## c-Si, (Feᵢ + Al_Si) complex, charge 0, spin 3/2, about Cs symmetry, nucleus: Si with 4 Si at 2.36 to 2.42 Å and 1 Fe at 2.72 Å, 2.72 Å from the atom with the most spin, mean of 2 alike
PBEsol on HSE06 geometries results
remark: the isotropic part lacks core polarization
²⁹Si isotropic hyperfine coupling constant: -5.45 MHz
anisotropic part b of the silicon-29 hyperfine interaction (where A∥ = a + 2b): -1.20 MHz